Calculated properties

TlRbO2 in R-3m, no. 166 was studied in DFT-r2SCAN, where its effective mass of electrons equals 0.31 m_0.
Within r²SCAN+rVV10, CsPbBr3 in Cmcm is found to have an effective mass of electrons of 0.66 m_0.
cubic PbRbBr3 in Pm-3m, no. 221 was studied in r²SCAN+rVV10, where its effective mass of electrons equals 0.27 m_0.
Within DFT-r2SCAN, scheelite-type BaMoO4 in I41/a is found to have an effective mass of electrons of 3.26 m_0.
YOI in C2/m, no. 12 was studied in r²SCAN+D4, where its effective mass of electrons equals 1.57 m_0.
scheelite-type MoCaO4 was studied in DFT-r2SCAN, where its effective mass of electrons equals 3.02 m_0.
Within r²SCAN+D4, β-HfNBr in R-3m is found to have an effective mass of electrons of 0.89 m_0.